Relaxed structures from a DFT study of the solute W on the (0001) surface of Ru (P63/mmc); unreconstructed, on the vicinal (01-19) surface with terraces 10.5 Å wide on average, between A and B steps in turn, one W per 8.1 Å of step

They can include metastable forms, forms that only their symmetry keeps from distorting, and reference structures, such as a clean host or a free molecule. Many lattices were held, and may come from another functional.

A slab (138 Ru and 1 W atoms), relaxed in PBEsol with the first 69 atoms held:
139
Lattice="8.0601 0 0 4.0301 21.3647 0 0 0 24.2" pbc="T T F"
Ru 2.687 12.112 5.488
Ru 5.373 12.112 5.488
Ru 8.06 12.112 5.488
Ru 1.343 1.81 5.565
Ru 4.03 1.81 5.565
Ru 6.717 1.81 5.565
Ru 4.03 14.392 5.949
Ru 6.717 14.392 5.949
Ru 9.403 14.392 5.949
Ru 2.687 4.09 6.026
Ru 5.373 4.09 6.026
Ru 8.06 4.09 6.026
Ru 5.373 16.673 6.41
Ru 8.06 16.673 6.41
Ru 10.747 16.673 6.41
Ru 1.343 6.371 6.487
Ru 4.03 6.371 6.487
Ru 6.717 6.371 6.487
Ru 2.687 8.651 6.949
Ru 5.373 8.651 6.949
Ru 8.06 8.651 6.949
Ru 4.03 18.954 6.872
Ru 6.717 18.954 6.872
Ru 9.403 18.954 6.872
Ru 5.373 21.234 7.333
Ru 8.06 21.234 7.333
Ru 10.747 21.234 7.333
Ru 4.03 10.932 7.41
Ru 6.717 10.932 7.41
Ru 9.403 10.932 7.41
Ru 2.687 2.15 7.794
Ru 5.373 2.15 7.794
Ru 8.06 2.15 7.794
Ru 2.687 13.213 7.871
Ru 5.373 13.213 7.871
Ru 8.06 13.213 7.871
Ru 1.343 4.431 8.255
Ru 4.03 4.431 8.255
Ru 6.717 4.431 8.255
Ru 4.03 15.493 8.332
Ru 6.717 15.493 8.332
Ru 9.403 15.493 8.332
Ru 2.687 6.711 8.717
Ru 5.373 6.711 8.717
Ru 8.06 6.711 8.717
Ru 5.373 17.774 8.793
Ru 8.06 17.774 8.793
Ru 10.747 17.774 8.793
Ru 4.03 8.992 9.178
Ru 6.717 8.992 9.178
Ru 9.403 8.992 9.178
Ru 4.03 20.054 9.255
Ru 6.717 20.054 9.255
Ru 9.403 20.054 9.255
Ru 2.687 11.272 9.639
Ru 5.373 11.272 9.639
Ru 8.06 11.272 9.639
Ru 1.343 0.97 9.716
Ru 4.03 0.97 9.716
Ru 6.717 0.97 9.716
Ru 4.03 13.553 10.1
Ru 6.717 13.553 10.1
Ru 9.403 13.553 10.1
Ru 2.687 3.251 10.177
Ru 5.373 3.251 10.177
Ru 8.06 3.251 10.177
Ru 5.373 15.834 10.562
Ru 8.06 15.834 10.562
Ru 10.747 15.834 10.562
Ru 1.343 5.533 10.638
Ru 4.03 5.53 10.64
Ru 6.716 5.53 10.64
Ru 4.03 18.114 11.014
Ru 6.717 18.114 11.014
Ru 9.403 18.12 11.011
Ru 2.686 7.82 11.093
Ru 5.373 7.822 11.094
Ru 8.061 7.82 11.093
Ru 5.373 20.42 11.474
Ru 8.065 20.406 11.48
Ru 10.742 20.406 11.48
Ru 4.029 10.114 11.557
Ru 6.718 10.114 11.557
Ru 9.403 10.116 11.559
Ru 5.373 1.319 11.948
Ru 2.683 1.327 11.957
Ru 8.064 1.327 11.957
Ru 2.687 12.383 12.036
Ru 5.373 12.38 12.037
Ru 8.059 12.383 12.036
Ru 1.343 3.593 12.434
Ru 4.026 3.579 12.424
Ru 6.721 3.579 12.424
Ru 4.032 14.654 12.513
Ru 6.715 14.654 12.513
Ru 9.403 14.651 12.513
Ru 2.686 5.869 12.883
Ru 5.373 5.862 12.878
Ru 8.061 5.869 12.883
Ru 5.373 16.915 12.943
Ru 8.062 16.928 12.956
Ru 10.745 16.928 12.956
Ru 4.03 8.143 13.322
Ru 6.716 8.143 13.322
Ru 9.403 8.141 13.324
Ru 4.034 19.215 13.394
Ru 6.713 19.215 13.394
Ru 9.403 19.201 13.416
Ru 2.687 10.469 13.821
Ru 5.373 10.465 13.822
Ru 8.06 10.469 13.821
Ru 3.971 0.134 13.899
Ru 6.776 0.134 13.899
Ru 1.343 0.156 13.859
Ru 4.024 12.732 14.204
Ru 6.723 12.732 14.204
Ru 9.403 12.737 14.205
Ru 2.667 2.441 14.284
Ru 8.08 2.441 14.284
Ru 5.373 2.475 14.367
Ru 1.343 4.701 14.731
Ru 4.031 4.689 14.732
Ru 6.716 4.689 14.732
Ru 5.373 15.018 14.655
Ru 8.061 14.989 14.653
Ru 10.746 14.989 14.653
Ru 4.041 17.289 15.101
Ru 6.705 17.289 15.101
Ru 9.403 17.293 15.116
Ru 2.685 7.023 15.167
Ru 5.373 7.015 15.161
Ru 8.062 7.023 15.167
Ru 5.373 19.445 15.512
Ru 8.081 19.506 15.54
Ru 10.726 19.506 15.54
Ru 4.032 9.173 15.584
Ru 6.715 9.173 15.584
Ru 9.403 9.175 15.585
W 5.373 0.377 15.837

A slab (138 Ru and 1 W atoms), relaxed in PBEsol with the first 69 atoms held:
139
Lattice="8.0601 0 0 4.0301 21.3647 0 0 0 24.2" pbc="T T F"
Ru 2.687 12.112 5.488
Ru 5.373 12.112 5.488
Ru 8.06 12.112 5.488
Ru 1.343 1.81 5.565
Ru 4.03 1.81 5.565
Ru 6.717 1.81 5.565
Ru 4.03 14.392 5.949
Ru 6.717 14.392 5.949
Ru 9.403 14.392 5.949
Ru 2.687 4.09 6.026
Ru 5.373 4.09 6.026
Ru 8.06 4.09 6.026
Ru 5.373 16.673 6.41
Ru 8.06 16.673 6.41
Ru 10.747 16.673 6.41
Ru 1.343 6.371 6.487
Ru 4.03 6.371 6.487
Ru 6.717 6.371 6.487
Ru 2.687 8.651 6.949
Ru 5.373 8.651 6.949
Ru 8.06 8.651 6.949
Ru 4.03 18.954 6.872
Ru 6.717 18.954 6.872
Ru 9.403 18.954 6.872
Ru 5.373 21.234 7.333
Ru 8.06 21.234 7.333
Ru 10.747 21.234 7.333
Ru 4.03 10.932 7.41
Ru 6.717 10.932 7.41
Ru 9.403 10.932 7.41
Ru 2.687 2.15 7.794
Ru 5.373 2.15 7.794
Ru 8.06 2.15 7.794
Ru 2.687 13.213 7.871
Ru 5.373 13.213 7.871
Ru 8.06 13.213 7.871
Ru 1.343 4.431 8.255
Ru 4.03 4.431 8.255
Ru 6.717 4.431 8.255
Ru 4.03 15.493 8.332
Ru 6.717 15.493 8.332
Ru 9.403 15.493 8.332
Ru 2.687 6.711 8.717
Ru 5.373 6.711 8.717
Ru 8.06 6.711 8.717
Ru 5.373 17.774 8.793
Ru 8.06 17.774 8.793
Ru 10.747 17.774 8.793
Ru 4.03 8.992 9.178
Ru 6.717 8.992 9.178
Ru 9.403 8.992 9.178
Ru 4.03 20.054 9.255
Ru 6.717 20.054 9.255
Ru 9.403 20.054 9.255
Ru 2.687 11.272 9.639
Ru 5.373 11.272 9.639
Ru 8.06 11.272 9.639
Ru 1.343 0.97 9.716
Ru 4.03 0.97 9.716
Ru 6.717 0.97 9.716
Ru 4.03 13.553 10.1
Ru 6.717 13.553 10.1
Ru 9.403 13.553 10.1
Ru 2.687 3.251 10.177
Ru 5.373 3.251 10.177
Ru 8.06 3.251 10.177
Ru 5.373 15.834 10.562
Ru 8.06 15.834 10.562
Ru 10.747 15.834 10.562
Ru 1.345 5.527 10.648
Ru 4.029 5.527 10.648
Ru 6.717 5.528 10.619
Ru 4.029 18.117 11.005
Ru 6.717 18.117 11.007
Ru 9.404 18.117 11.005
Ru 2.687 7.82 11.097
Ru 5.37 7.832 11.085
Ru 8.063 7.832 11.085
Ru 5.369 20.41 11.5
Ru 8.064 20.41 11.5
Ru 10.747 20.409 11.505
Ru 4.03 10.112 11.558
Ru 6.717 10.116 11.558
Ru 9.403 10.112 11.558
Ru 2.687 1.299 11.903
Ru 5.366 1.307 11.978
Ru 8.067 1.307 11.978
Ru 2.687 12.382 12.036
Ru 5.372 12.379 12.035
Ru 8.062 12.379 12.035
Ru 1.352 3.588 12.422
Ru 4.022 3.588 12.422
Ru 6.717 3.588 12.444
Ru 4.031 14.65 12.512
Ru 9.403 14.65 12.512
Ru 6.717 14.652 12.513
Ru 5.394 5.886 12.826
Ru 8.04 5.886 12.826
Ru 2.687 5.871 12.859
Ru 5.373 16.922 12.94
Ru 8.061 16.922 12.94
Ru 10.747 16.922 12.945
Ru 4.035 8.141 13.328
Ru 9.399 8.141 13.328
Ru 6.717 8.152 13.323
Ru 4.029 19.194 13.388
Ru 6.717 19.204 13.392
Ru 9.405 19.194 13.388
Ru 2.687 10.468 13.821
Ru 5.368 10.471 13.829
Ru 8.065 10.471 13.829
Ru 1.345 0.15 13.887
Ru 4.029 0.15 13.887
Ru 6.717 0.164 13.892
Ru 4.032 12.738 14.205
Ru 6.717 12.738 14.203
Ru 9.402 12.738 14.205
Ru 2.687 2.276 14.349
Ru 5.401 2.407 14.288
Ru 8.033 2.407 14.288
Ru 5.374 14.992 14.647
Ru 8.06 14.992 14.647
Ru 6.717 4.682 14.716
Ru 10.747 14.993 14.651
Ru 1.252 4.751 14.845
Ru 4.121 4.751 14.845
Ru 4.029 17.299 15.098
Ru 6.717 17.305 15.096
Ru 9.404 17.299 15.098
Ru 2.687 7.024 15.18
Ru 5.363 7.022 15.159
Ru 8.07 7.022 15.159
Ru 5.37 19.459 15.493
Ru 8.063 19.459 15.493
Ru 10.747 19.462 15.49
Ru 4.032 9.177 15.586
Ru 6.717 9.194 15.58
Ru 9.401 9.177 15.586
W 2.687 3.604 16.281

A slab (138 Ru and 1 W atoms), relaxed in PBEsol with the first 69 atoms held:
139
Lattice="8.0601 0 0 4.0301 21.3647 0 0 0 24.2" pbc="T T F"
Ru 2.687 12.112 5.488
Ru 5.373 12.112 5.488
Ru 8.06 12.112 5.488
Ru 1.343 1.81 5.565
Ru 4.03 1.81 5.565
Ru 6.717 1.81 5.565
Ru 4.03 14.392 5.949
Ru 6.717 14.392 5.949
Ru 9.403 14.392 5.949
Ru 2.687 4.09 6.026
Ru 5.373 4.09 6.026
Ru 8.06 4.09 6.026
Ru 5.373 16.673 6.41
Ru 8.06 16.673 6.41
Ru 10.747 16.673 6.41
Ru 1.343 6.371 6.487
Ru 4.03 6.371 6.487
Ru 6.717 6.371 6.487
Ru 2.687 8.651 6.949
Ru 5.373 8.651 6.949
Ru 8.06 8.651 6.949
Ru 4.03 18.954 6.872
Ru 6.717 18.954 6.872
Ru 9.403 18.954 6.872
Ru 5.373 21.234 7.333
Ru 8.06 21.234 7.333
Ru 10.747 21.234 7.333
Ru 4.03 10.932 7.41
Ru 6.717 10.932 7.41
Ru 9.403 10.932 7.41
Ru 2.687 2.15 7.794
Ru 5.373 2.15 7.794
Ru 8.06 2.15 7.794
Ru 2.687 13.213 7.871
Ru 5.373 13.213 7.871
Ru 8.06 13.213 7.871
Ru 1.343 4.431 8.255
Ru 4.03 4.431 8.255
Ru 6.717 4.431 8.255
Ru 4.03 15.493 8.332
Ru 6.717 15.493 8.332
Ru 9.403 15.493 8.332
Ru 2.687 6.711 8.717
Ru 5.373 6.711 8.717
Ru 8.06 6.711 8.717
Ru 5.373 17.774 8.793
Ru 8.06 17.774 8.793
Ru 10.747 17.774 8.793
Ru 4.03 8.992 9.178
Ru 6.717 8.992 9.178
Ru 9.403 8.992 9.178
Ru 4.03 20.054 9.255
Ru 6.717 20.054 9.255
Ru 9.403 20.054 9.255
Ru 2.687 11.272 9.639
Ru 5.373 11.272 9.639
Ru 8.06 11.272 9.639
Ru 1.343 0.97 9.716
Ru 4.03 0.97 9.716
Ru 6.717 0.97 9.716
Ru 4.03 13.553 10.1
Ru 6.717 13.553 10.1
Ru 9.403 13.553 10.1
Ru 2.687 3.251 10.177
Ru 5.373 3.251 10.177
Ru 8.06 3.251 10.177
Ru 5.373 15.834 10.562
Ru 8.06 15.834 10.562
Ru 10.747 15.834 10.562
Ru 1.343 5.529 10.637
Ru 4.03 5.529 10.636
Ru 6.717 5.529 10.636
Ru 4.031 18.12 11.009
Ru 6.716 18.12 11.009
Ru 9.403 18.126 11.002
Ru 2.686 7.818 11.093
Ru 5.373 7.82 11.09
Ru 8.061 7.818 11.093
Ru 5.373 20.415 11.493
Ru 8.058 20.417 11.494
Ru 10.749 20.417 11.494
Ru 4.03 10.105 11.557
Ru 6.717 10.105 11.557
Ru 9.403 10.114 11.553
Ru 2.686 1.313 11.965
Ru 5.373 1.311 11.965
Ru 8.061 1.313 11.965
Ru 2.696 12.386 12.028
Ru 8.05 12.386 12.028
Ru 5.373 12.371 12.056
Ru 1.343 3.586 12.425
Ru 4.029 3.586 12.425
Ru 6.718 3.586 12.425
Ru 4.023 14.646 12.503
Ru 6.724 14.646 12.503
Ru 9.403 14.657 12.489
Ru 2.686 5.859 12.877
Ru 5.373 5.859 12.876
Ru 8.06 5.859 12.877
Ru 5.373 16.93 12.931
Ru 8.068 16.946 12.926
Ru 10.739 16.946 12.926
Ru 4.037 8.126 13.316
Ru 6.71 8.126 13.316
Ru 9.403 8.138 13.322
Ru 4.033 19.218 13.396
Ru 6.714 19.218 13.396
Ru 9.403 19.226 13.402
Ru 2.694 10.451 13.813
Ru 5.373 10.456 13.815
Ru 8.053 10.451 13.813
Ru 1.343 0.171 13.889
Ru 4.03 0.16 13.88
Ru 6.717 0.16 13.88
Ru 4.055 12.724 14.219
Ru 6.692 12.724 14.219
Ru 2.684 2.43 14.272
Ru 5.373 2.429 14.269
Ru 8.062 2.43 14.272
Ru 9.403 12.589 14.271
Ru 1.343 4.69 14.728
Ru 4.03 4.687 14.727
Ru 6.717 4.687 14.727
Ru 5.373 15.001 14.651
Ru 7.979 15.058 14.739
Ru 10.828 15.058 14.739
Ru 4.038 17.316 15.094
Ru 6.709 17.316 15.094
Ru 9.403 17.345 15.109
Ru 2.684 7.013 15.163
Ru 5.373 7.003 15.164
Ru 8.063 7.013 15.163
Ru 5.373 19.5 15.498
Ru 8.047 19.478 15.501
Ru 10.76 19.478 15.501
Ru 4.031 9.162 15.58
Ru 6.716 9.162 15.58
Ru 9.403 9.175 15.585
W 9.403 13.907 16.2
